According to r2SCAN, BaSeS (Cc) (remark: doubtful) has an orientationally averaged effective hole mass (harmonic average) of 1.479 m_0.